Simulation summary

crystal & space group & theory & result \\
\hline
CdBe4S3Te2 & Imm2 & r²SCAN & Hill shear modulus 40.12 GPa; isotropic Young's modulus in the Voigt–Reuss–Hill (VRH) scheme 101.5 GPa; Voigt-Reuss-Hill Poisson ratio ν$_{VRH}$ 0.265; aggregate compressional wave velocity V$_{P}$ 5.436 km s⁻¹; transverse elastic wave velocity in the polycrystal 3.073 km s⁻¹ \\
B$_{7}$N$_{5}$P$_{2}$ & R3m & SevenNet-0 (machine-learned potential) & K$_{0}$ 202 GPa \\